Calculated properties

Pt2CuAl (P4/mmm, no. 123) / GGA-PBEsol / bulk modulus B0 222 GPa
Al4PN3 (P-43m, no. 215) / GGA-PBEsol / bulk modulus B0 155 GPa
ordered CdSe0.25Te0.75 (P-4m2, no. 115) / PET-OMAD-S (machine-learned potential) / bulk modulus B0 42 GPa
Y2LuB6 (R-3m) / PET-OMAD-S (machine-learned potential) / bulk modulus B0 166 GPa
B2 CsCl, pressure: 6 GPa / DFT-LDA / bulk modulus B0 53 GPa; vs expt.: CsCl (Pm-3m) at ambient pressure: bulk modulus 17.1 GPa (isothermal, static compression)
LiI (Fm-3m, no. 225) / GGA-PBEsol / bulk modulus B0 23 GPa; vs expt.: bulk modulus 17.27 GPa (rocksalt, 298 K, isothermal, from compiled elastic constants)
ordered Mg0.5Hg0.5S (P-4m2, no. 115) / PET-MAD-S 1.6+D3(BJ) (machine-learned potential) / bulk modulus B0 59 GPa
ordered YSc0.5In0.5N2 (P4mm, no. 99) / PET-OMAD-S (machine-learned potential) / bulk modulus B0 169 GPa